1. NaZnVCl$_6$ [P$\bar{3}$1c]: r2SCAN+U V/N 23.0 Å^3/atom
2. Mg$_4$MnSe$_5$ [I$\bar{4}$]: r2SCAN+rVV10 V/N 25.8 Å^3/atom